Computed values

PBE+D3(BJ) predicts that MoReS$_2$Se$_2$ (space group No. 187) ((0001) plane strained biaxially by +3.6%) has a lattice constant a of 3.264 Å, a lattice constant c of 12.15 Å, a density of 7.472 g/cm³, a mean distance to the nearest neighbour of 2.475 Å, a shortest distance from Se to its first shell of neighbours of 2.523 Å and a longest distance from Se to its first shell of neighbours of 2.523 Å.